orthorhombic Mo2CuGa (space group #47), on the lattice of V2CuGa | PET-MAD-S 1.6 (machine-learned potential) | lowest zone-center optical phonon frequency (negative if imaginary) 101.3 cm-1
tetragonal Mg5Se2Te3 (space group #119) | PBEsol | lowest zone-center optical phonon frequency (negative if imaginary) 37.78 cm-1 | average ε∞ 5.362 | long-wavelength refractive index n∞ averaged over polarisation directions 2.316 | ne − no 0.004
tetragonal Ga3BN2P2 (space group #115) | BEEF-vdW | lowest zone-center optical phonon frequency (negative if imaginary) 122.7 cm-1
monoclinic WAlO4 (space group #12), +1% biaxial strain in the (010) plane | HSE06 | lowest zone-center optical phonon frequency (negative if imaginary) 155.4 cm-1
rhombohedral Na2TlInF6 (space group #146) | r2SCAN | lowest zone-center optical phonon frequency (negative if imaginary) 51.68 cm-1 | average ε∞ 2.358 | long-wavelength refractive index n∞ averaged over polarisation directions 1.536 | ne − no -0.009
Zn2Pb2SnS5 (space group R3m) | PET-OMat-S+D3(BJ) (machine-learned potential) | lowest zone-center optical phonon frequency (negative if imaginary) -27.98 cm-1
trigonal NaCsTa2S4 (space group #164) | PBEsol | lowest zone-center optical phonon frequency (negative if imaginary) 40.32 cm-1
CsKHgF6 (space group P3m1), on the lattice of CsRbHgF6 | r2SCAN | lowest zone-center optical phonon frequency (negative if imaginary) -115.2 cm-1
rhombohedral K5H4F (space group #166), +2.4% shear strain between [0001] and [11-20] | PBEsol | lowest zone-center optical phonon frequency (negative if imaginary) 49.09 cm-1
tetragonal TiHf2CN2 (space group #107) | PET-OMAD-S (machine-learned potential) | lowest zone-center optical phonon frequency (negative if imaginary) 128.7 cm-1
CsTiO6I (space group P312), -3% biaxial strain in the (0001) plane | r2SCAN+D3(BJ) | lowest zone-center optical phonon frequency (negative if imaginary) 56.93 cm-1 | average ε∞ 3.303 | long-wavelength refractive index n∞ averaged over polarisation directions 1.817 | ne − no -0.303
tetragonal Ca2InSn (space group #123) | PET-OMat-S (machine-learned potential) | lowest zone-center optical phonon frequency (negative if imaginary) 47.03 cm-1